[PET-OMat-S+D3(BJ) (machine-learned potential)] Cl₄CuK₂ (No. 123) (remark: not the ground state): Voigt–Reuss–Hill shear modulus = 8.86 GPa, polycrystalline Young's modulus (Hill) = 22.18 GPa, elastic tensor component C11 = 31.16 GPa, elastic tensor component C12 = 4.57 GPa, elastic tensor component C13 = 8.88 GPa, elastic tensor component C33 = 27.03 GPa
[SevenNet-l3i5 (machine-learned potential)] GeSi₂Sn₃ (No. 156): Voigt–Reuss–Hill shear modulus = 21.69 GPa, polycrystalline Young's modulus (Hill) = 56.59 GPa, elastic tensor component C11 = 77.99 GPa, elastic tensor component C12 = 31.60 GPa, elastic tensor component C13 = 31.92 GPa, elastic tensor component C33 = 87.24 GPa
[PET-OMat-S (machine-learned potential)] AlGaGe₂Li₂ (No. 46): Voigt–Reuss–Hill shear modulus = 47.73 GPa, polycrystalline Young's modulus (Hill) = 113.7 GPa, maximum zone-centre phonon frequency ω_max of the modelled cell = 368.2 cm^-1, energy per atom referenced to the R3m atomic arrangement = 0.618 meV atom⁻¹, Poisson's ratio (Voigt–Reuss–Hill average) = 0.191, polycrystalline longitudinal elastic wave velocity vl = 5.676 km/s
[MACE-MPA-0+D3(BJ) (machine-learned potential)] GeHfO₆Sr₂ (No. 225): Voigt–Reuss–Hill shear modulus = 105.5 GPa, polycrystalline Young's modulus (Hill) = 263.3 GPa, elastic tensor component C11 = 317.7 GPa, elastic tensor component C12 = 101.6 GPa, elastic tensor component C44 = 103.9 GPa, Poisson's ratio (Voigt–Reuss–Hill average) = 0.247
[MACE-MPA-0 (machine-learned potential)] BCMn (No. 187): Voigt–Reuss–Hill shear modulus = 119.8 GPa, polycrystalline Young's modulus (Hill) = 307.2 GPa, elastic tensor component C11 = 547.7 GPa, elastic tensor component C12 = 172.6 GPa, elastic tensor component C13 = 73.94 GPa, elastic tensor component C33 = 419.1 GPa
[SevenNet-0 (machine-learned potential)] CdMg₃O₆Zn₂ (No. 8): Voigt–Reuss–Hill shear modulus = 37.48 GPa, polycrystalline Young's modulus (Hill) = 101.4 GPa, Poisson's ratio (Voigt–Reuss–Hill average) = 0.353, polycrystalline longitudinal elastic wave velocity vl = 6.140 km/s, transverse sound velocity vt of the polycrystalline aggregate = 2.926 km/s, θD from the mean sound velocity = 416.4 K
[PBE] CdHgSTe (No. 156) (remark: doubtful): Voigt–Reuss–Hill shear modulus = 12.01 GPa, polycrystalline Young's modulus (Hill) = 32.78 GPa, elastic tensor component C11 = 54.88 GPa, elastic tensor component C12 = 35.54 GPa, elastic tensor component C13 = 27.60 GPa, elastic tensor component C33 = 73.55 GPa
[MACE-MPA-0 (machine-learned potential)] Sc2PbSnO6 (R-3): Voigt–Reuss–Hill shear modulus = 54.95 GPa, polycrystalline Young's modulus (Hill) = 144.2 GPa, elastic tensor component C11 = 233.9 GPa, elastic tensor component C12 = 116.6 GPa, elastic tensor component C13 = 65.82 GPa, elastic tensor component C33 = 202.2 GPa
[SevenNet-0 (machine-learned potential)] antiperovskite AlCCo₃, cell parameters taken from Co₃ZnC: Voigt–Reuss–Hill shear modulus = 77.44 GPa, polycrystalline Young's modulus (Hill) = 207.0 GPa, elastic tensor component C11 = 335.2 GPa, elastic tensor component C12 = 148.5 GPa, elastic tensor component C44 = 68.33 GPa, Poisson's ratio (Voigt–Reuss–Hill average) = 0.336
[PET-MAD-S 1.6 (machine-learned potential)] CsF₆HfTl (No. 156): Voigt–Reuss–Hill shear modulus = 9.60 GPa, polycrystalline Young's modulus (Hill) = 25.63 GPa, elastic tensor component C11 = 38.50 GPa, elastic tensor component C12 = 25.14 GPa, elastic tensor component C13 = 17.05 GPa, elastic tensor component C33 = 38.60 GPa
[r2SCAN] ordered Sn₀.₂₅Si₀.₇₅ (No. 63), cell parameters taken from GeSi₃: Voigt–Reuss–Hill shear modulus = 53.03 GPa, polycrystalline Young's modulus (Hill) = 139.9 GPa, Poisson's ratio (Voigt–Reuss–Hill average) = 0.319, polycrystalline longitudinal elastic wave velocity vl = 7.004 km/s, transverse sound velocity vt of the polycrystalline aggregate = 3.609 km/s
[WC] rocksalt gallium(III) nitride: Voigt–Reuss–Hill shear modulus = 172.0 GPa, polycrystalline Young's modulus (Hill) = 420.2 GPa, elastic tensor component C11 = 418.2 GPa, elastic tensor component C12 = 168.1 GPa, elastic tensor component C44 = 212.9 GPa [expt.: GaN (P63mc): shear modulus 118 GPa, Young's modulus 290 GPa]
[PET-OMAD-S (machine-learned potential)] ordered AlP₀.₅As₀.₅ (No. 160): Voigt–Reuss–Hill shear modulus = 38.91 GPa, polycrystalline Young's modulus (Hill) = 99.68 GPa, elastic tensor component C11 = 136.5 GPa, elastic tensor component C12 = 50.92 GPa, elastic tensor component C13 = 41.23 GPa, elastic tensor component C33 = 142.4 GPa
[GFN1-xTB (tight binding)] ordered ZrS₀.₅Se₁.₅ (No. 156) (remark: doubtful: it relaxed to a cell whose proportions differ from the given one's by over 8%): Voigt–Reuss–Hill shear modulus = 16.03 GPa, polycrystalline Young's modulus (Hill) = 42.64 GPa, elastic tensor component C11 = 90.58 GPa, elastic tensor component C12 = 28.14 GPa, elastic tensor component C13 = 23.90 GPa
[PET-OMat-S (machine-learned potential)] Pd2InSb (P4/mmm): Voigt–Reuss–Hill shear modulus = 13.48 GPa, polycrystalline Young's modulus (Hill) = 38.76 GPa, elastic tensor component C11 = 129.9 GPa, elastic tensor component C12 = 87.16 GPa, elastic tensor component C13 = 97.24 GPa, elastic tensor component C33 = 114.8 GPa
[MACE-MPA-0 (machine-learned potential)] BaNi₈Sn₂Zr (No. 65): Voigt–Reuss–Hill shear modulus = 46.47 GPa, polycrystalline Young's modulus (Hill) = 123.5 GPa